Calculated properties

Task: estimate the ωB97X-D3(BJ) result for gaseous Ge(vinyl)⁺ (singlet, cation of: vinylgermanium).
Answer: center–ligand internuclear distance R(Ge–C) 1.881 Å